1. phosphorene/HfS2 heterobilayer: r²SCAN+rVV10 with HSE06 band edges electron barrier from the lower sheet into the upper 0.948 eV
2. Fm-3m LaMg3(110) on Pnma YAlO3(001): r²SCAN+rVV10 (remark: this method failed a lab check: work of separation) work of separation 1.82 J/m²
3. P-6m2 TaN(10-10) on F-43m TiNiSn(100): r²SCAN+rVV10 (remark: this method failed a lab check: work of separation) work of separation 2.09 J/m²
4. antiperovskite Ti3AlN(100) deposited on orthorhombic Rb2PtS2(001): r²SCAN+rVV10 (remark: this method failed a lab check: work of separation) work of separation 0.382 J/m²
5. fcc Pd(100)/cubic La2O3(110) stack: r²SCAN+rVV10 with HSE06 band edges (remark: this method failed a lab check: a barrier's change between two metals on one substrate) electron barrier 2.50 eV, hole barrier 2.41 eV
6. tetragonal Ba2ZnN2(001)/tetragonal AgLaOS(001) junction: r²SCAN+rVV10 with HSE06 band edges valence offset (film less substrate) 0.989 eV, conduction offset (film less substrate) -0.221 eV
7. SnS/ZrNCl heterobilayer: r²SCAN+rVV10 (remark: unreliable, as it has next to no gap) binding energy 13.4 meV/Å², spacing 3.44 Å, interface dipole 0.0959 eV
8. cubic Ca(100) deposited on chalcopyrite CaGeN2(001): r²SCAN+rVV10 shortest distance across 2.23 Å, interface dipole -0.512 eV
9. cubic TiN(100)/cubic BaF2(111) stack, coincidence cell 3: r²SCAN+rVV10 with HSE06 band edges (remark: this method failed a lab check: a barrier's change between two metals on one substrate) electron barrier 1.47 eV, hole barrier 7.37 eV
10. scheelite-type ZrGeO4(112)/cubic PbTe(110) junction: r²SCAN+rVV10 with HSE06 band edges valence offset (film less substrate) -3.64 eV, conduction offset (film less substrate) 1.80 eV
11. cubic LaSn3(111) deposited on hexagonal Mg(0001): r²SCAN+rVV10 work of separation 1.18 J/m², shortest distance across 2.89 Å, contact potential -0.161 eV
12. P4/nmm TaMoN(001) on F-43m TbNiSb(110): r²SCAN+rVV10 shortest distance across 1.92 Å, interface dipole -1.05 eV
13. Fm-3m GeTe(100) on Fm-3m CaSe(100): r²SCAN+rVV10 work of separation 0.669 J/m², shortest distance across 3.04 Å, interface dipole 0.722 eV
14. tetragonal Ba2OTe(001)/cubic InP(110) junction: r²SCAN+rVV10 with HSE06 band edges valence offset (film less substrate) -0.0698 eV, conduction offset (film less substrate) 0.964 eV
15. hexagonal Ti5Si3(10-10) deposited on trigonal BaSb2O6(10-11): r²SCAN+rVV10 shortest distance across 1.87 Å, interface dipole -0.302 eV
16. cubic ZrMo2(110) deposited on cubic InP(110): r²SCAN+rVV10 (remark: this method failed a lab check: work of separation) work of separation 3.32 J/m²